DFT results

Within r²SCAN, Si diffusion along the Σ19 (331)[1-10] symmetric tilt grain boundary in fcc Al (remark: this method missed its lab check) is found to have an activation energy for migration of the Si–vacancy pair on Al sites along [1-10] of 0.56 eV, an activation energy for migration of the Si–vacancy pair on Al sites along [11-6] of 1.00 eV, an Em(Si_i) along [1-10], interstitial or interstitialcy of 0.27 eV and an Em(Si_i) along [11-6], interstitial or interstitialcy of 1.08 eV.